* nickel silicide (Ni3Si4) in R-3m, No. 166, point defect Li_i: r²SCAN difference in total cell magnetic moment (with minus without one interstitial Li atom) 0.00 μB